Relaxed structures from a DFT study of Li on Al's site next to Mg on Al's site in AlN (P63mc)

They can include metastable forms, forms that only their symmetry keeps from distorting, and reference structures, such as a clean host or a free molecule. Many lattices were held, and may come from another functional. Learned potentials proposed many of the starting structures, and made any amorphous part.

A supercell with the defect (78 Al, 1 Li, 1 Mg and 80 N atoms, charge -1, net moment 2 μB), relaxed in HSE06:
160
Lattice="-12.4285 0 0 6.2142 -5.3817 9.9579 -1.5536 13.4542 0" pbc="T T T"
Al -12.431 1.82 0.003
Al -9.325 1.817 0.001
Al -10.873 4.482 0.001
Al -7.759 4.491 0.004
Al -1.562 4.495 0
Al -12.42 7.164 0.001
Al -9.313 7.161 0.006
Al -6.215 7.176 0.001
Al -10.856 9.849 0.003
Al -9.311 12.542 0.001
Al -6.223 12.561 0
N -7.768 -0.897 1.905
N -4.665 -0.894 1.902
N -1.564 -0.891 1.906
N -9.321 1.799 1.905
N -6.218 1.792 1.897
N -3.112 1.797 1.901
N -0.004 1.803 1.909
N -10.873 4.483 1.901
N -7.765 4.486 1.903
N -4.663 4.479 1.895
N -1.556 4.486 1.902
N -9.316 7.168 1.905
N -6.215 7.174 1.907
N -3.107 7.169 1.897
N 0.004 7.169 1.903
N -10.87 9.858 1.907
N -7.77 9.868 1.896
N -4.66 9.869 1.896
N -1.553 9.852 1.905
N -10.882 -0.9 2.02
Al -10.878 0.893 2.5
Al -7.774 0.896 2.491
Al -4.665 0.899 2.489
Al -1.552 0.904 2.489
Al -9.32 3.588 2.498
Al -6.217 3.584 2.492
Al -3.107 3.588 2.489
Al 0.001 3.592 2.494
Al -10.87 6.276 2.497
Al -7.77 6.274 2.506
Al -4.658 6.271 2.477
Al -1.55 6.278 2.488
Al -9.32 8.965 2.493
Al -6.216 8.977 2.475
Al -3.11 8.966 2.483
Al 0.007 8.967 2.492
Al -10.883 11.659 2.5
Al -7.773 11.663 2.489
Al -4.666 11.663 2.487
Al -1.553 11.66 2.493
N -9.311 -1.799 4.406
N -6.214 -1.788 4.388
N -3.111 -1.789 4.385
N -0.017 -1.805 4.403
N -7.769 0.901 4.393
N -4.66 0.898 4.389
N -1.552 0.899 4.391
N 1.552 0.913 4.406
N -9.321 3.593 4.39
N -6.209 3.584 4.381
N -3.102 3.586 4.387
N 0 3.594 4.395
N -7.764 6.279 4.41
N -4.652 6.271 4.373
N -1.55 6.278 4.386
N 1.557 6.278 4.389
N -9.318 8.972 4.384
N -6.215 8.982 4.372
N -3.11 8.966 4.382
N 0.001 8.968 4.394
Al -6.207 7.181 4.918
Al -7.769 -0.894 4.983
Al -4.663 -0.896 4.979
Al -1.556 -0.897 4.978
Al 1.55 -0.897 4.954
Al -9.322 1.802 4.99
Al -6.215 1.796 4.987
Al -3.106 1.792 4.978
Al 0.001 1.8 4.983
Al -7.762 4.477 5.026
Al -4.662 4.475 4.973
Al -1.552 4.486 4.981
Al 1.56 4.489 4.988
Al -9.323 7.182 5.025
Al -3.103 7.173 4.966
Al 0.007 7.173 4.984
Al -7.775 9.871 4.973
Al -4.658 9.871 4.966
Al -1.555 9.861 4.981
Al 1.559 9.864 4.99
N -5.992 7.305 6.816
N -6.23 -3.567 6.865
N -3.09 -3.57 6.859
N -0.004 -3.593 6.881
N 3.094 -3.565 6.886
N -7.772 -0.888 6.881
N -4.657 -0.904 6.88
N -1.551 -0.893 6.878
N 1.543 -0.895 6.869
N -6.197 1.768 6.883
N -3.102 1.782 6.877
N -0.005 1.798 6.883
N 3.095 1.778 6.886
N -7.752 4.372 6.873
N -4.65 4.457 6.865
N -1.555 4.481 6.883
N 1.553 4.485 6.886
N -3.092 7.177 6.859
N -0.016 7.175 6.878
N 3.024 7.243 6.873
Li -7.858 6.219 7.376
Al -6.224 -1.781 7.472
Al -3.099 -1.782 7.473
Al 0 -1.797 7.46
Al 3.099 -1.781 7.461
Al -7.768 0.906 7.467
Al -4.654 0.888 7.472
Al -1.549 0.897 7.47
Al 1.547 0.893 7.462
Al -6.221 3.577 7.469
Al -3.102 3.571 7.473
Al 0.006 3.591 7.472
Al 3.125 3.589 7.464
Al -4.586 6.219 7.499
Al -1.545 6.275 7.473
Al 1.567 6.294 7.464
Al -3.11 8.966 7.469
Al 0.003 8.969 7.466
Al 3.096 8.969 7.469
Al -6.221 9.069 7.497
N -4.665 -4.331 9.334
N -4.537 6.197 9.334
N -1.559 -4.488 9.368
N 1.55 -4.48 9.37
N 4.651 -4.461 9.379
N -6.229 -1.763 9.371
N -3.091 -1.768 9.37
N -0.002 -1.798 9.365
N 3.101 -1.782 9.367
N -4.652 0.89 9.372
N -1.544 0.895 9.37
N 1.543 0.887 9.369
N 4.658 0.903 9.371
N -6.2 3.567 9.377
N -3.091 3.556 9.371
N 0 3.586 9.374
N 3.085 3.557 9.371
N -1.537 6.277 9.37
N 1.522 6.28 9.37
N 4.544 6.21 9.527
Mg -6.167 7.205 9.925
Al -0.007 -3.591 9.954
Al 3.1 -3.574 9.955
Al 1.546 -0.902 9.954
Al 3.096 1.779 9.952
Al 4.649 4.41 9.955
Al -1.556 4.483 9.953
Al 1.555 4.488 9.95
Al 3.041 7.204 9.957
